[HSE06] Lu2Si2O7 (lutetium pyrosilicate) (P21/c), (010) surface, 15.9 Å thick layer: conduction band minimum below the vacuum level = 2.05 eV
[HSE06] CdHg2ZnTe4 (P-42m): calculated largest eigenvalue gap in the neighborhood of the Fermi level = 0.861 eV, calculated highest occupied to lowest unoccupied eigenvalue gap = 0.861 eV
[LDA] Pb2SeTe (110) surface (P4/nmm), 9.4 Å thick layer: conduction band minimum below the vacuum level = 3.97 eV
[r²SCAN] Al5InBa5 (P-6m2), neutral vacancy on the Ba sublattice (V(Ba)) (5-fold site), pure-element reservoirs, 33-atom supercell: defect formation energy = 1.93 eV
[LDA] Al2Ga2BAs5 (R3m), Ge replacing Al (Ge(Al)) (site 2 of 2), 1/8 substitution (remark: doubtful: it includes the strain energy of another functional's geometry): substitution energy = 1.64 eV
[PBEsol] Cr3B2 (101) surface (P4/mbm), 8.9 Å thick layer (remark: doubtful: the cells may be in different spin or electronic states, so their differences needn't come from the stated change): WF = 4.27 eV
[HSE06] Ga3InP3As (R3m): calculated largest eigenvalue gap in the neighborhood of the Fermi level = 1.172 eV, calculated highest occupied to lowest unoccupied eigenvalue gap = 1.172 eV
[BLYP] GaCu2RhSc4 (10-10) surface (R-3m), 5.3 Å thick layer: WF = 2.57 eV